Hf$_{2}$S$_{3}$Se$_{5}$Zr$_{2}$ (space group P3m1) (+3% (0001) biaxial strain, out-of-plane dimension fixed) was studied in PBE+D3(BJ), where its ⟨d$_{NN}$⟩ equals 2.635 angstrom, its shortest S–neighbor distance in the first coordination shell equals 2.565 angstrom and its d$_{max}$ from S to its first coordination shell equals 2.575 angstrom. Within rev-vdW-DF2, hexagonal GeSb$_{4}$Te$_{7}$ (space group P$\bar{3}$m1) (sheared by +6.75% between the [11$\bar{2}$0] and [0001] axes) is found to have a ⟨d$_{NN}$⟩ of 2.995 angstrom, a shortest Sb–neighbor distance in the first coordination shell of 2.992 angstrom and a d$_{max}$ from Sb to its first coordination shell of 3.202 angstrom. CdMg$_{5}$O$_{6}$ (space group C2/m) (+1.5% (001) biaxial strain, out-of-plane dimension fixed) was studied in DFT-PBEsol, where its ⟨d$_{NN}$⟩ equals 2.133 angstrom, its shortest Cd–neighbor distance in the first coordination shell equals 2.279 angstrom and its d$_{max}$ from Cd to its first coordination shell equals 2.301 angstrom. Within DFT-PBE, LaNbSe$_{4}$ (space group I4$_{1}$/a) (-3% (001) biaxial strain, out-of-plane dimension fixed) is found to have a ⟨d$_{NN}$⟩ of 2.510 angstrom, a shortest Nb–neighbor distance in the first coordination shell of 2.406 angstrom and a d$_{max}$ from Nb to its first coordination shell of 2.406 angstrom. MoSeTe (space group P3m1) (+4.5% shear strain between [11-20] and [0001]) was studied in rev-vdW-DF2, where its ⟨d$_{NN}$⟩ equals 2.607 angstrom, its shortest Te–neighbor distance in the first coordination shell equals 2.715 angstrom and its d$_{max}$ from Te to its first coordination shell equals 2.724 angstrom. Sb$_{8}$Te$_{9}$ (space group R$\bar{3}$m) (uniaxial ε_[11$\bar{2}$0] = +2%, ε$_{⊥}$ = 0) was studied in PBE+D3(BJ), where its ⟨d$_{NN}$⟩ equals 3.022 angstrom, its shortest Te–neighbor distance in the first coordination shell equals 3.002 angstrom and its d$_{max}$ from Te to its first coordination shell equals 3.180 angstrom. HgSTeZn (space group Pmm2) (sheared by +3% between the [100] and [001] axes) was studied in DFT-PBEsol, where its ⟨d$_{NN}$⟩ equals 2.491 angstrom, its shortest S–neighbor distance in the first coordination shell equals 2.390 angstrom and its d$_{max}$ from S to its first coordination shell equals 2.574 angstrom. ordered In$_{2}$S$_{1.5}$Te$_{1.5}$ (space group C2/m) (+2% (100) biaxial strain, out-of-plane dimension fixed) was studied in r²SCAN+rVV10, where its ⟨d$_{NN}$⟩ equals 2.685 angstrom, its shortest Te–neighbor distance in the first coordination shell equals 2.822 angstrom and its d$_{max}$ from Te to its first coordination shell equals 3.133 angstrom.